MnRh<sub>4</sub>Ga<sub>5</sub> intermetallic (space group P4/mmm) / r²SCAN / ħω_p (intraband, unscreened): 3.95 eV / lowest of the three principal unscreened plasma energies: 3.82 eV / energy of the lowest-lying plasmon: 19.19 eV / total solar absorptance of an opaque surface: 45 % / luminous transmittance T<sub>lum</sub> for a 10 nm thin film: 29 % / hyperbolic window width: 0.00 eV
cesium thallium bromide CsTl<sub>2</sub>Br<sub>4</sub> (space group Cmcm) / r²SCAN+rVV10 / ħω_p (intraband, unscreened): 1.79 eV / lowest of the three principal unscreened plasma energies: 0.27 eV / energy of the lowest-lying plasmon: 17.27 eV / interband threshold energy E<sub>ib</sub>: 0.56 eV / total solar absorptance of an opaque surface: 82 % / luminous transmittance T<sub>lum</sub> for a 10 nm thin film: 77 %